{"compound": "hydroxylated monoclinic HfO2(-111), with 2.3 terminal OH and 2.3 bridging OH per nm²", "system": "reaction O-SiH2(NEt2)* + H2O → O-SiH2(OH)* + HNEt2 (co-reactant's ligand exchange; following O-H* + SiH2(NEt2)2 → O-SiH2(NEt2)* + HNEt2; the grafted Si is bonded to one O of the surface), 1.31 nm² cell", "method": "r2SCAN+rVV10", "zero-point correction to the activation barrier (from the adsorbed state) [eV]": 0.04, "zero-point correction to the transition-state energy (relative to the separated reactants) [eV]": 0.15, "zero-point correction to the adsorption energy before reaction [eV]": 0.11, "zero-point correction to the reaction energy (from the separated reactants to the separated products) [eV]": 0.10}
{"compound": "ferroelectric o-phase (Pca21) Hf0.5Zr0.5O2 (001) layer between two grounded W (110) contacts", "system": "8 cation planes thick, ordered alloy, bcc W strained to fit the film, abrupt single-domain model, polarization counted from cubic fluorite, polarized from bottom to top, with one added O atom between cation planes 1 and 2 from the bottom, one per 79 Å², neutral cell, planes counted from the interface that the polarization points away from", "method": "r2SCAN+rVV10", "remark": "not checked against measurements", "density of states at the Fermi level in cation plane 1 [per eV per cation]": 0.080, "density of states at the Fermi level in cation plane 2 [per eV per cation]": 0.0037, "density of states at the Fermi level in cation plane 3 [per eV per cation]": 0.00017, "density of states at the Fermi level in cation plane 4 [per eV per cation]": 1.6e-05, "density of states at the Fermi level in cation plane 5 [per eV per cation]": 5.4e-05, "density of states at the Fermi level in cation plane 6 [per eV per cation]": 0.00064}
{"compound": "a single Mo adatom on Cu(100) with W in a quarter of its top layer", "method": "r2SCAN+rVV10", "remark": "this method missed its lab check on metal adatoms; the adatom is metastable, as it's lower once it enters or rearranges the surface; the adatom is partly embedded, or the surface buckles under it; the added element's arrangement is assumed", "adsorption energy from the free atom (negative if bound) [eV]": -5.062}
{"compound": "reaction COH* → OH* + C* on Al/Cu-terminated η2-CuAl(001) (axes b < c < a)", "method": "optB88-vdW//rev-vdW-DF2", "remark": "the same calculation in rev-vdW-DF2 missed its lab check", "activation barrier from the adsorbed reactant [eV]": 0.07}
{"compound": "TiN(001)/a-SiO2/TiN(001) stack with 1.7 extra O atoms per nm²", "system": "O atom (bonded to 2 Si at 1.64 to 1.75 Å and 1 Ti at 2.18 Å; 3.3 Å from the defect's centre; 2.1 Å into the amorphous SiO2 from the electrode's outer plane) at F on O's site (2.0 Å into the amorphous SiO2 from the electrode's outer plane) in a stack", "method": "PBEsol ΔSCF on r2SCAN geometries", "remark": "atoms' shifts narrowly missed their lab check; one small model of the interface; the oxide's binding energies are probably too high", "core-level O 1s binding energy (from the Fermi level, calibrated to one measured line) [eV]": 532.64}
{"compound": "second transition state in the aqueous cleavage of the Si-O bond of SiF-O at a corner of the prism Si6O9, on the edge between its two triangles, whose other corners bear H (a cluster model of SiO2) by HF", "system": "3 further explicit waters, etchant at 1 mol/L, associative path; at this point: Si-O forms", "method": "ωB97M-V/SMD//B3LYP-D4", "Si-O Wiberg bond order (bond to the leaving group)": 0.64, "intrinsic atomic orbital charge on the central Si [e]": 1.95, "intrinsic atomic orbital charge on the leaving O [e]": -1.01, "Si-O Wiberg bond order (forming bond)": 0.05}
{"compound": "a single Mo adatom on Pt(111) with a quarter monolayer of S", "method": "r2SCAN+rVV10", "remark": "this method missed its lab check on metal adatoms; the program warned about an electronic state; the added element's arrangement is assumed; one such structure, met by chance", "adsorption energy from the free atom, once it has entered or rearranged the surface [eV]": -4.198}
{"compound": "AlP (F-43m) with Sn replacing 1.56% of the Al atoms (3.8×10²⁰ cm⁻³)", "system": "periodic array of neutral dopants, at the undoped r2SCAN lattice, no spin-orbit coupling", "method": "HSE06 on r2SCAN geometries", "remark": "not checked against measurements", "Fermi level above the conduction band edge [eV]": 0.237}